the reaction Ir(hfac)(CO)2* → Ir(hfac)(CO)* + CO* on Ir(211) precovered with 7.7 CO per nm², 1.82 nm² cell, hfac: hexafluoroacetylacetonate
functional: RPBE//rev-vdW-DF2
TS energy vs. gas-phase reactant: 3.05 eV
E$_{TS}$(covered) − E$_{TS}$(clean), both relative to the gas phase: 4.69 eV